crystal  case  method  remark  E(slab with both reactants co-adsorbed) − E(slab) − ΣE(isolated molecules) [eV]
amorphous SiO2 terminated with free OH groups at 1.4 per nm²  etch step (*O)2SiF2 + HF(g) + HF(g) → (*O)SiF3 + *OH + HF(g) (HF breaking the Si-O back bond, with a second HF as the proton's relay; once the site has reacted with 1 HF), reacting Si: initial d(Si-F) = 1.58, 1.58 Å, d(Si-O) = 1.59, 1.60 Å, 1.60 Å bond broken, 1.45 nm² supercell  HSE06-D3(BJ)//r2SCAN+rVV10 with a CCSD(T) cluster correction  not checked against measurements; a lower adsorbed state, with the proton already passed, may exist; one patch of a glass that a learned potential made; one site of one small amorphous model; the surface is metastable, as it has a lower form  -0.79